Task: estimate the r2SCAN result for monoclinic Ta4Ti4Ba3O21 in C2/c.
Answer: Ti–O nearest-neighbor distance 1.84 angstrom, Ta–O nearest-neighbor distance 1.90 angstrom and Ba–O nearest-neighbor distance 2.75 angstrom

Q: What does r²SCAN+rVV10 give for monoclinic AcLaNa2Te4 in P2/m?
A: The La 5d electron count per atom (filled states) is 1.8, the La 4f electron count per atom (filled states) is 0.2, the barycentre of the filled part of the La 4f band referenced to the valence band edge Ev is -0.76 eV, the Ac 6d electron count per atom (filled states) is 1.9, the Ac 5f electron count per atom (filled states) is 0.4 and the barycentre of the filled part of the Ac 5f band referenced to the valence band edge Ev is -1.96 eV.

Q: What does r2SCAN give for orthorhombic MoVNb in Imma?
A: The density of electronic states at εF is 0.46 per eV per atom.

Q: What does r²SCAN+rVV10 give for trigonal Bi2SnPbRb2 in P3m1?
A: The Rb 4p electron count per atom (filled states) is 6.0, the barycentre of the filled part of the Rb 4p band referenced to the valence band edge Ev is -12.57 eV, the Pb 6s electron count per atom (filled states) is 1.8, the barycentre of the filled part of the Pb 6s band referenced to the valence band edge Ev is -8.31 eV, the Pb 6p electron count per atom (filled states) is 2.5 and the barycentre of the filled part of the Pb 6p band referenced to the valence band edge Ev is -2.06 eV.

Q: What does r2SCAN give for orthorhombic MgLuRbSe3 in Cmcm?
A: The r²SCAN bandgap excluding SOC is 2.88 eV.

Q: What does r²SCAN+rVV10 give for monoclinic C13H14CdCl2N2 in P2/c?
A: The calculated Eg^dir is 3.45 eV.

Q: What does r2SCAN give for Ba2PdCrO6 in P-3m1?
A: The m*_DOS (electrons) is 1.6 m0, the CB effective density of states at 300 K is 5.3e+19 cm⁻³, the energy of the next same-spin conduction band above the lowest conduction band is 1.28 eV, the separation between Ec↑ and Ec↓ is 1.24 eV, the hole effective mass mh* is 5.5 m0 and the hole DOS effective mass is 7.4 m0.

Q: What does r2SCAN give for ZrTi2Pd8 in C2/m?
A: The calculated band gap is 0.00 eV.

Task: estimate the HSE06 result for monoclinic Ra2NpCmO6 in C2/m.
Answer: calculated band gap 3.05 eV

Task: estimate the r²SCAN+rVV10 result for triclinic C8H34Al2N6O16P4 in P-1.
Answer: average Bader volume of N 13.6 Å³, average Bader volume of H 4.2 Å³, average Bader volume of Al 3.5 Å³, average Bader volume of C 8.1 Å³, average Bader volume of P 2.8 Å³ and average Bader volume of O 17.7 Å³

Q: What does r²SCAN+rVV10 give for triclinic C9H13ClN2O5 in P-1?
A: The average QTAIM charge of C is 0.33 e, the average QTAIM charge of H is 0.14 e, the average QTAIM charge of O is -1.09 e, the average QTAIM charge of N is -1.32 e and the average QTAIM charge of Cl is 3.31 e.

Q: What does HSE06 give for rhombohedral Bi2ZrBa in R-3m?
A: The calculated band gap is 0.00 eV.

Q: What does r²SCAN+rVV10 give for monoclinic C8H10N4Se2 in C2/c?
A: The formation energy per atom is 0.01 eV/atom.

In the lab, In2O3 (Ia-3) shows a refractive index of 1.95 (at 1250 nm) and an electronic permittivity of 4.08 (single crystal).
Q: What does r²SCAN shifted to the HSE06 gap give for rhombohedral In2O3 in R-3?
A: The n∞ is 1.98, the optical permittivity ε_opt is 3.93, the n at 589 nm is 2.05, the birefringence Δn at long wavelengths is 0.068, the Δn(589 nm) is 0.074 and the photon energy hν at the 1 per micron onset of direct absorption is 3.17 eV.

Q: What does r2SCAN give for orthorhombic Zn3Co3Mn2 in Pmmm?
A: The lightness (L*) is 80, the color coordinate a* is 2, the color parameter b* is 4 and the C*ab is 4.

Task: estimate the r2SCAN result for tetragonal Mn3V5 in P4/mmm.
Answer: spectral reflectance R(λ) at 450 nm 54 %, spectral reflectance R(λ) at 550 nm 55 %, spectral reflectance R(λ) at 633 nm 55 % and spectral reflectance R(λ) at 650 nm 55 %